CaPtPdGa2 (I-4m2), Ge incorporated on the Ga sublattice (Ge_Ga), substitution level 1/10 / PET-MAD-S 1.6 (machine-learned potential) (remark: doubtful: it relaxed to a cell whose proportions differ from the given one's by over 8%) / substitution energy: 0.12 eV
BaTiO3 (C2221), Sc incorporated on the Ba sublattice (Sc_Ba) (site 2 of 2), substitution level 1/6 / r2SCAN (remark: doubtful) / substitution energy: 0.96 eV
YScPt2 (Fm-3m), Mn substituting for Sc, 1 in 8 / SCAN+rVV10 (remark: doubtful: it includes the strain energy of another functional's geometry) / substitution energy: 1.66 eV
D03-ordered Fe3Al, Co incorporated on the Fe sublattice (Co_Fe) (next to 8 Fe), substitution level 1/24 / BEEF-vdW (remark: doubtful: it includes the strain energy of another functional's geometry) / substitution energy: 0.10 eV
TaW3Se6Te2 (P3m1), P substituting for Se (site 6 of 6), 1 in 18 / r2SCAN+D3(BJ) / substitution energy: 1.17 eV
LiFeO3 (P1), Ru incorporated on the Fe sublattice (Ru_Fe) (site 2 of 2), substitution level 1/6 / HSE06 (remark: not the ground state; doubtful: it includes the strain energy of another functional's geometry) / substitution energy: 0.35 eV
brownmillerite Ca2Al2O5, Be incorporated on the Al sublattice (Be_Al) (4-fold site), substitution level 1/8 / LDA (remark: doubtful: it includes the strain energy of another functional's geometry) / substitution energy: 3.34 eV
Fe5Si (P4/mmm), As substituting for Si, 1 in 4 / r2SCAN (remark: doubtful: it includes the strain energy of another functional's geometry) / substitution energy: 1.14 eV
Zr5AgIn4 (P4/mmm), Cd incorporated on the In sublattice (Cd_In) (site 1 of 2), substitution level 1/16 / SOGGA11 (remark: doubtful: it includes the strain energy of another functional's geometry) / substitution energy: 0.43 eV
La10Sn4O3 (I4/mmm), Al substituting for Sn (9-fold site), 1 in 8 / r2SCAN / substitution energy: 1.45 eV
ScAl2 (P63/mmc), Y incorporated on the Sc sublattice (Y_Sc), substitution level 1/12 / PBEsol / substitution energy: -0.06 eV
Hf2ZrS4Se2 (P1), Sc incorporated on the Zr sublattice (Sc_Zr), substitution level 1/4 / LDA (remark: doubtful: it includes the strain energy of another functional's geometry) / substitution energy: -0.06 eV
Ag5Al7 (Pm), Au incorporated on the Ag sublattice (Au_Ag) (site 4 of 5), substitution level 1/10 / vdW-DF3-opt2 (remark: doubtful: it includes the strain energy of another functional's geometry) / substitution energy: -0.58 eV
wurtz-stannite Cu2CdSiS4, Mn incorporated on the Si sublattice (Mn_Si), substitution level 1/4 / MACE-MPA-0+D3(BJ) (machine-learned potential) / substitution energy: 0.78 eV
TiTe (Pnma), Cl incorporated on the Te sublattice (Cl_Te), substitution level 1/16 / SevenNet-0 (machine-learned potential) / substitution energy: 0.24 eV
Cr2Ir (Fd-3m), Cu incorporated on the Cr sublattice (Cu_Cr), substitution level 1/16 / r2SCAN / substitution energy: 0.97 eV